First-principles data

We ran DFT (PBEsol) on tetragonal CoCuAl₃ [I4mm, #107] and found that its heat of formation is -0.3 eV per atom. When hexagonal Ti₄AlC₂Te [P6̄m2, #187] is calculated with r2SCAN meta-GGA, the volume per atom is 15 Å^3/atom.